We ran transition-state theory on optB88-vdW//r2SCAN+rVV10 on bis(cyclopentadienyl)dihydridomolybdenum adsorbed on amorphous HfO₂ with 6.7×10¹⁴ OH/cm² (1.19 nm² surface unit cell) (remark: not checked against measurements; one patch of a glass that a learned potential made) and found that its Ea(molecular desorption, 250 °C) in the Arrhenius rate law is 1.31 eV, its log10 k_des (k_des in s⁻¹) for desorption of the intact molecule at 150 °C is 1.8, its log10 k_des (k_des in s⁻¹) for desorption of the intact molecule at 250 °C is 4.8, its log10 k_des (k_des in s⁻¹) for desorption of the intact molecule at 350 °C is 6.9 and its log10 k_des (k_des in s⁻¹) for desorption of the intact molecule at 450 °C is 8.3.